First-principles data

DFT-LDA gives SO2 in Fm-3m a relative energy vs. the Aea2 polymorph of 1265 meV per atom.